{"formula": "MoGa6", "sg": "Fm-3m", "xc": "PBEsol", "ΔE_f [eV per atom]": 0.05}
{"formula": "NOFCl2", "sg": "P21/c", "xc": "SevenNet-l3i5 (machine-learned potential)", "remark": "doubtful: it includes the strain energy of another functional's geometry", "ΔE_f [eV per atom]": 0.00}